Simulation summary

With DFT (PBEsol), we obtain for Th3Ru in Cmcm (wavelength: 633, thickness: 10) a color coordinate b* of 2, a CIE 1976 a,b chroma of 2, a flat-surface absorptance averaged over the solar spectrum of 27 %, a light transmittance τ_v of a layer of thickness 10 nm under daylight illumination of 16 %, a width of the photon-energy range with indefinite permittivity of 0.00 eV and a polarization contrast in reflectance at 633 nm of 10 points. With DFT (PBEsol), we obtain for BaMo2N4 in P6322 (wavelength: 555, thickness: 200) a color coordinate b* of -7, a CIE 1976 a,b chroma of 23, a flat-surface absorptance averaged over the solar spectrum of 55 %, a light transmittance τ_v of a layer of thickness 200 nm under daylight illumination of 4 %, a width of the photon-energy range with indefinite permittivity of 0.02 eV and a polarization contrast in reflectance at 555 nm of 6 points. Calculations on Ta2Si2CN4 in P-3m1 (wavelength: 633, thickness: 10) with r2SCAN meta-GGA yield a color coordinate b* of -7, a CIE 1976 a,b chroma of 8, a flat-surface absorptance averaged over the solar spectrum of 51 %, a light transmittance τ_v of a layer of thickness 10 nm under daylight illumination of 67 %, a width of the photon-energy range with indefinite permittivity of 1.56 eV and a polarization contrast in reflectance at 633 nm of 8 points. With DFT (PBEsol), we obtain for TiNb8C8 in P-31m (wavelength: 633, thickness: 10) a color coordinate b* of 11, a CIE 1976 a,b chroma of 11, a flat-surface absorptance averaged over the solar spectrum of 40 %, a light transmittance τ_v of a layer of thickness 10 nm under daylight illumination of 27 %, a width of the photon-energy range with indefinite permittivity of 0.00 eV and a polarization contrast in reflectance at 633 nm of 1 points. Calculations on K2MgPd2 in P4/nmm (wavelength: 633, thickness: 10) with r2SCAN meta-GGA yield a color coordinate b* of 6, a CIE 1976 a,b chroma of 6, a flat-surface absorptance averaged over the solar spectrum of 38 %, a light transmittance τ_v of a layer of thickness 10 nm under daylight illumination of 61 %, a width of the photon-energy range with indefinite permittivity of 0.00 eV and a polarization contrast in reflectance at 633 nm of 6 points. With DFT (PBEsol), we obtain for ScZrPt2 in P-3m1 (wavelength: 633, thickness: 10) a color coordinate b* of 25, a CIE 1976 a,b chroma of 25, a flat-surface absorptance averaged over the solar spectrum of 39 %, a light transmittance τ_v of a layer of thickness 10 nm under daylight illumination of 39 %, a width of the photon-energy range with indefinite permittivity of 0.00 eV and a polarization contrast in reflectance at 633 nm of 6 points. Calculations on Zr3ZnC in Pm-3m (wavelength: 633, thickness: 10) with DFT (PBEsol) yield a color coordinate b* of -5, a CIE 1976 a,b chroma of 6, a flat-surface absorptance averaged over the solar spectrum of 49 %, a light transmittance τ_v of a layer of thickness 10 nm under daylight illumination of 20 %, a width of the photon-energy range with indefinite permittivity of 0.00 eV and a polarization contrast in reflectance at 633 nm of 0 points. Calculations on Sr2IrSiC6 in P-6m2 (wavelength: 633, thickness: 10) with DFT (PBEsol) yield a color coordinate b* of 5, a CIE 1976 a,b chroma of 14, a flat-surface absorptance averaged over the solar spectrum of 45 %, a light transmittance τ_v of a layer of thickness 10 nm under daylight illumination of 59 %, a width of the photon-energy range with indefinite permittivity of 0.69 eV and a polarization contrast in reflectance at 633 nm of 56 points.